First-principles data

Crystal & System & Theory & Remark & Result \\
\hline
Si(100)-(2×1), with one H on each dimer atom & reaction Si-H* + Ga(NMe2)3 → Si-Ga(NMe2)2* + HNMe2 (ligand exchange on a hydrogen-ended surface), 1.18 nm² cell & r2SCAN+rVV10 & - & outward dipole moment of the cell at the transition state relative to the unreacted surface 0.87 e Å; q_Hirshfeld(reacting Si) at the TS -0.05 e; q_Hirshfeld(reacting H) at the TS 0.00 e; q_Hirshfeld(reacting Ga) at the TS 0.51 e; q_Hirshfeld(reacting N) at the TS -0.11 e; difference in surface-normal dipole per cell, reacted surface without any gaseous product minus the step's starting surface (positive towards the vacuum) 0.17 e Å \\
Si₀.₅Ge₀.₅(100) surface with OH on the Si atom and H on the Ge atom of every dimer, on alternating sides of the dimer row & etch step (*Ge)2(*GeH)Si(OH) + H2O(g) → (*Ge)2Si(OH)2 + *GeH2 (H2O breaking the Si-Ge dimer bond), at the Si that starts bonded to O at 1.66, Ge at 2.39, Ge at 2.39 and Ge at 2.46 Å, whose 2.46 Å bond breaks, 1.22 nm² cell & r2SCAN+rVV10 & one random arrangement of the alloy & outward dipole moment of the cell at the TS relative to the unreacted surface 0.14 e Å; Hirshfeld partial charge on the reacting germanium in the transition state -0.05 e; Hirshfeld partial charge on the reacting silicon in the transition state 0.25 e; Hirshfeld partial charge on the reacting oxygen in the transition state -0.13 e; Hirshfeld partial charge on the reacting hydrogen in the transition state 0.14 e; dipole change Δμ per cell along the outward surface normal (adsorbed-product state minus starting surface) -0.10 e Å \\
α-cristobalite SiO₂(101) slab with 4.9 single Si–OH groups per square nanometer of surface & reaction Ga-O-H* + Zr(NMe2)4 → Ga-O-Zr(NMe2)3* + HNMe2 (next cycle's ligand exchange; following O-H* + GaMe3 → O-GaMe2* + CH4 and then O-GaMe2* + H2O → O-GaMe(OH)* + CH4 and then O-GaMe(OH)* + H2O → O-Ga(OH)2* + CH4; the grafted Ga is bonded to one O and one OH of the surface), 1.63 nm² cell & r2SCAN+rVV10 & other bonds change too; the starting surface has a lower form & outward dipole moment of the cell at the transition state relative to the unreacted surface 0.63 e Å; position of the slab's highest filled level on the vacuum scale following the reaction and release of any volatile product -5.17 eV; lowest unoccupied energy level of the product slab with respect to vacuum, without any gaseous by-product -1.40 eV; difference in surface-normal dipole per cell, reacted surface without any gaseous product minus the step's starting surface (positive towards the vacuum) 0.83 e Å \\
(110) face of GaP, otherwise bare & reaction AsH3(g) + Cl* → AsH2* + HCl(g) (exchange with a surface group; the molecule's H atom bonds to the surface group's Cl atom, and the rest of the molecule stays on the surface) at a surface Ga atom, a neighbouring P bears H, 1.25 nm² cell & r2SCAN+rVV10 & - & outward dipole moment of the cell at the transition state relative to the unreacted surface 0.28 e Å; difference in surface-normal dipole per cell, reacted surface without any gaseous product minus the step's starting surface (positive towards the vacuum) 0.12 e Å \\